When the band of the antisymmetric deformation of SiH3 bonded to Si (2 modes per cell) at the reacting site after the step Si2H6(g) → Si2H5* + H* (at two bonded surface atoms (bare Si and bare Si)) on otherwise H-covered Si(110) (1.3 nm² cell) is calculated with r²SCAN+rVV10 (remark: not checked against measurements; this method's intensities are noisy on Si and Ge, and weak ones by twofold or more; the product may have lower forms), the IR intensity per cell with the field normal to the surface is 54 km/mol.

We ran DFT-PBEsol on the band of the antisymmetric C-H stretch of CH2 bonded to C and Si (mixed with the antisymmetric C-H stretch of CH2 bonded to two C; one mode per cell) at the reacting site after the step O-H* + Si(nPr)(OMe)3 → O-Si(nPr)(OMe)2* + MeOH on amorphous SiO2 with 4.1 OH per nm² (1.5 nm² cell) (remark: not checked against measurements; one small patch, and a learned potential made the glass; the product may have lower forms) and found that its IR intensity per cell with the field normal to the surface is 0.5 km/mol.

We ran DFT-PBEsol on the band of the bend of CH bonded to two C and Hf (the 5th highest in wavenumber of 5 such; 5 modes per cell) at the reacting site after the step N-H* + Hf(MeCp)2Me(OMe) → N-Hf(MeCp)2(OMe)* + CH4 on β-Si$_{3}$N$_{4}$(0001) covered with NH$_{2}$ (6.0 nm⁻²) and NH (6.0 nm⁻²) (cell area 1.5 nm²) (remark: not checked against measurements; the product may have lower forms; rough, from few k-points) and found that its per-cell infrared absorption intensity summed over x and y in the surface plane is 310 km/mol.